{"formula": "Cd3Pd2", "sg": "C2/m", "xc": "r²SCAN+rVV10", "shear modulus μ [GPa]": 31, "modulus of elasticity in tension [GPa]": 86}